Calculations on thermal ALD of Ir on Ir(100) from Ir(CH2CHCHCH2)Cp, then H2O (doses: 10 Pa for 2 s then 100 Pa for 10 s, with 5 s purges) with a mean-field microkinetic model on r²SCAN+rVV10//rev-vdW-DF2 (worse than guessing on published processes) (remark: this model missed its lab check; the model has no sink for the precursor's carbon, so any that stays limits growth; no growth of Ir, with solid C favoured; that may be false, as this functional puts deposition too far uphill) yield a net growth per cycle of iridium at a deposition temperature of 100 °C of 0.00 atoms/nm² and a net growth per cycle of iridium at a deposition temperature of 200 °C of 0.0052 atoms/nm².

Calculations on Zr incorporated on the In sublattice paired with an O self-interstitial in c-indium oxide (charge -1, C1 symmetry, local vibrational mode: the 4th highest of 5, mostly of atoms other than the defect's O) with DFT-r2SCAN (remark: its lab check passed, but had no case like this; may lie within the host's longitudinal optical band) yield an ω_harm of 649 1/cm and a harmonic LVM frequency with the defect's ¹⁶O replaced by ¹⁸O of 646 1/cm.

With DD-r²SCAN, we obtain for S incorporated on the O sublattice paired with H in an interstitial position in baddeleyite-type hafnium oxide (on the O site with 3 Hf neighbours at a mean 2.08 Å, net spin 1 μB at charge +2 and 0 μB at charge +1) (remark: it has rearranged away from the named sites; one charge is never the lowest (negative U)) an ε(2+/1+) − Ev of 1.78 eV and an Ec − ε(2+/1+) of 4.80 eV.

With r²SCAN with a full core hole, we obtain for an O atom (neighbours Ga at 1.84 Å (which has 4 O), Ga at 1.88 Å (4 O), In at 2.14 Å (6 O)) in non-crystalline In–Ga–Zn oxide with [In]:[Ga]:[Zn] = 2:2:1 (defect-free, quenched sample 8, 1 eV broadening, energy scale calibrated to ZnO's measured peak) (remark: such values missed their lab check; a learned potential made the glass) an O K-edge XANES onset energy at σ = 0.25 Mb of 532.34 eV, an O K-edge XAS intensity-weighted average energy (IWAE, 528–548 eV) of 538.50 eV and a position of the only O K-edge absorption peak of 535.1 eV.

Calculations on Dy-doped rutile TiO₂ with 1 Dy replacing Ti and 1 interstitial H per 16 formula units (lowest arrangement found, stress-free, space group P1, the ideal rutile cell's axes a ≤ b) with r²SCAN+rVV10 (remark: not checked against measurements; the rutile cell can't hold a distortion that may lower it) yield an a of 4.586 Å, a b of 4.661 Å, a unit cell parameter c of 2.992 Å, a cell volume divided by the number of formula units of 31.97 Å3 and a maximum lattice angle deviation from 90° of 0.9 deg.

Calculations on Tb-doped polar orthorhombic HfO₂ (Pca2₁) with Tb on 12.5% of cation sites and charge-compensating vacancies on 3.12% of O sites (stress-free, one quasi-random Hf28Tb4O62 cell) with HSE06 on r²SCAN+rVV10 geometries (remark: not checked against measurements; 4f levels left out) yield a computed bandgap (counting any defect levels) of 5.39 eV.

With r²SCAN on r²SCAN+rVV10 geometries, we obtain for a surface O atom (bonded to 4 La; 0.7 Å below the adsorbate-free surface's top heavy atom) beside reacted SiHMe3 (split into C3H9Si (on O) and H (on La)) on bare (0001)-oriented slab of hexagonal La₂O₃ (coverage 0.83 per nm²) (remark: other products may be lower; a little less sure, as it converged slowly) a QTAIM charge of O in the presence of the core hole, including the hole's charge of -0.84 e.

Calculations on an In atom (bonded to 6 O; to 7 O without the defect; 3.42 Å from the defect) at an O vacancy holding one H (charge +1; as H on metal; the missing O was bonded to 3 In and 1 Zn; nearest metals In at 1.8 Å, In at 2.0 Å, Zn at 2.2 Å, In at 2.4 Å and In at 3.4 Å) in amorphous oxide of In and Zn in the atomic ratio 5:1 with DFT-r2SCAN (remark: not checked against measurements; a learned potential made the glass; includes a lasting rearrangement of the glass; without the cell's charged background, about 0.2 eV higher per unit of positive charge; with the core hole its sign may differ) yield an initial-state In 1s core-level binding energy shift relative to the In average in the defect-free film of 0.25 eV and an In 1s BE shift (initial state only, same atom, defective minus pristine) of 0.00 eV.

Calculations on Ir diffusing by the vacancy mechanism in rhodium aluminide in Pm-3m, no. 221 (on Rh's site, paired with a vacancy of Rh) with RPBE on r²SCAN geometries (remark: the same calculation in r2SCAN missed its lab check) yield a diffusion activation energy at constant vacancy concentration of 3.77 eV.

With r²SCAN on r²SCAN+rVV10 geometries, we obtain for a surface Ti atom (bonded to 5 N, and to B of the adsorbate; 0.1 Å below the adsorbate-free surface's top heavy atom) beside the adsorbed product of the step BCl3 → BCl2* + Cl* on bare TiN(100) (coverage 0.86 per nm²) (remark: the product may have lower forms) an initial-state Bader charge of Ti (no core hole) of 1.74 e and a QTAIM charge of Ti in the presence of the core hole, including the hole's charge of 1.38 e.

Calculations on C incorporated on the O sublattice in rutile tin dioxide in P4₂/mnm, no. 136 (net spin 1 μB at charge +3 and 0 μB at charge +2) with DFT-r2SCAN (remark: it has rearranged away from the named sites; the same atoms are lower as another defect; such values missed their lab check) yield a Franck–Condon shift dFC in charge state +3, from the geometry of charge state +2 of 1.95 eV.

Calculations on W(C₆H₆)₂(g) + 6 H₂O(g) → W(s) + C₆H₆(g) + 6 CO(g) + 9 H₂(g) with ωB97M(2) with measured sublimation enthalpies (remark: the same calculation in ωB97M-V missed its lab check) yield a heat of reaction at 298 K (ΔH) of 5.62 eV.